crystal	space group	system	functional	remark	result
Co2Pt4Ni3	C2/m	(001) surface, 12.8 Å film	HSE06	doubtful: it includes the strain energy of another functional's geometry	surface energy 1.13 J m-2
LiGaSeS	No. 24	-	LDA	doubtful: it includes the strain energy of another functional's geometry	energy relative to the composition-weighted average of LiGaS2 and LiGaSe2 in their I-42d forms 4.422 meV per atom
SrPtZn(100) surface	No. 129	slab thickness = 10.8 Å	PBEsol	-	surface energy 0.91 J m-2
Mo2S3Te	P2/m	sheet, 2 layers	HSE06+D3	-	calculated band gap 1.39 eV
Hf2PtSe4Te2	-	neutral Pt-on-Se antisite defect (Pt_Se) (site 3 of 4) in a sheet, 27-atom host supercell	PBEsol	doubtful	ionisation energy 4.88 eV
RhCo3	No. 221	-	r²SCAN	doubtful	lowest zone-center optical phonon frequency (negative if imaginary) 162.8 cm-1
TaCo2	No. 227	substitutional In impurity at the Co site (In_Co), 1 out of 16	r²SCAN	doubtful	substitution energy E_sub 1.51 eV
Ir6NiGa5	-	(001)-oriented slab, parent-cubic {110} orientation, thickness of about 13 Å, with replacement of the outermost gallium by indium	TM	-	N(E) within ~0.2 eV of EF 0.466 states/eV per atom; spin polarisation of the electronic states near the Fermi level -9.97 %; largest local magnetic moment (spin contribution) 0.797 μ_B
Ba3WO6	No. 14	substitutional N impurity at the O site (N_O) (site 1 of 3), with 8.33% nitrogen	TASK	-	total spin moment ms of the cell 0.999 μ_B; largest local magnetic moment (spin contribution) 0.624 μ_B
Ba2CuSi2O7	P-421m	S substituting for O (site 1 of 3), 1 in 28	PBEsol	-	total spin moment ms of the cell 4 μ_B; largest local magnetic moment (spin contribution) 0.606 μ_B
Ti8C5	No. 166	-	SOGGA	-	N(E) within ~0.4 eV of EF 0.507 states/eV per atom
Fe3Ir	-	(100)-oriented slab, film thickness ca. 8 Å, {0001} surface in the underlying hexagonal setting, Ru substitution at the outermost Fe positions	TASK	doubtful	E_vac − EF 4.70 eV